DFT results

1. Fe5Nb2Zr in P6_3mc: r2SCAN rigidity modulus 78 GPa, Young's modulus 199 GPa
2. Nb6HfCr5Se18 in P-31m: r2SCAN rigidity modulus 47 GPa, Young's modulus 115 GPa
3. ZrAl2S5 in Cm: r²SCAN+rVV10 net magnetic moment μ 0.00 μ_B/atom
4. AuCuSe in Pnma: r2SCAN atomic volume 20.1 Å³/atom